compound & space group & case & functional & remark & result \\
\hline
Si & Fd-3m & Al on Si's site at the perfect 60° dislocation, Burgers vector 1/2⟨110⟩, line along ⟨110⟩, glide plane (111), core structure: glide set, with a 5/7 ring and its core atoms paired along the line, one defect per 15.4 Å of line & HSE06 on r2SCAN geometries & the same calculation in r2SCAN missed its lab check & Eb to the dislocation (Eb > 0 attractive), EF − E_VBM = 0.23 eV 0.82 eV; Eb to the dislocation (Eb > 0 attractive), EF − E_VBM = 0.73 eV 0.82 eV \\
polar orthorhombic (Pca21) Hf0.25Zr0.75O2 with La on 6.25% of the cation sites and compensating vacancies on 1.56% of the O sites & - & no applied stress, one SQS realization with cell contents Zr23Hf7La2O63 & r2SCAN+rVV10 & - & mean La charge state from Bader partitioning, positive for electron loss 2.14 e; mean Zr charge state from Bader partitioning, positive for electron loss 2.69 e; mean Hf charge state from Bader partitioning, positive for electron loss 2.72 e; mean O charge state from Bader partitioning, positive for electron loss -1.35 e \\